Calculated properties

[r²SCAN with half a core hole] low-density a-InGaZnO₄ model with ρ = 4.75 g·cm⁻³, O atom (of those within 4 Å) whose 1s level changes most at an O vacancy (charge +2) (remark: such values missed their lab check; a learned potential made the glass; some sites aren't minima in HSE06; some sites include a lasting rearrangement of the glass): E_onset(defect) − E_onset(defect-free) for the O K edge of the same atom, averaged over 36 sites = -0.15 eV, O K-edge XANES onset shift vs. the same atom without the defect (min of 36 sites) = -1.02 eV, defect-induced shift of the O K-edge XAS onset for the same atom (highest of 36 sites) = 0.82 eV, SD (1σ) of the shift in O K-edge XANES onset energy over 36 sites = 0.49 eV, site-averaged O K-edge onset shift ΔE_onset for O bonded to 2 Ga and 1 Zn (3 sites, relative to the same atom in the defect-free cell) = 0.24 eV, site-averaged O K-edge onset shift ΔE_onset for O bonded to 2 In and 1 Ga (5 sites, relative to the same atom in the defect-free cell) = -0.43 eV